When InRuLa₃ [No. 69] is calculated with r²SCAN, the formation energy is -0.4 eV/atom.
We ran r²SCAN on Sn₆CuCo [No. 148] and found that its formation energy is 0.2 eV/atom.
We ran GGA-PBEsol on Sn₃Cu₇Pd₂ [No. 156] and found that its formation energy is -0.1 eV/atom.
We ran HSE on GaCoMoC [No. 187] and found that its formation energy is 0.1 eV/atom.
We ran r²SCAN on PdCuFe₂Te₈ [No. 12] (remark: doubtful: it includes the strain energy of another functional's geometry) and found that its formation energy is -0.1 eV/atom.
When Co₄RhTa [No. 216] is calculated with mBEEF, the formation energy is -0.2 eV/atom.
When Al₃Co₆MoTi₂ [No. 123] is calculated with r²SCAN (remark: doubtful: it includes the strain energy of another functional's geometry), the formation energy is -0.4 eV/atom.
When Ta₂Ti₂N₃ [No. 139] is calculated with PET-OMat-S (machine-learned potential), the formation energy is -1.4 eV/atom.
We ran WC on BiAgCa [No. 129] and found that its formation energy is -0.6 eV/atom.
When SnGeTe3 [P-31m] is calculated with SCAN (remark: doubtful: it includes the strain energy of another functional's geometry), the formation energy is -0.1 eV/atom.
When Pd₂Ta₃ [No. 139] is calculated with GGA-PBEsol, the formation energy is -0.3 eV/atom.
We ran r²SCAN on PdAu6Sn [I4/mmm] and found that its formation energy is -0.1 eV/atom.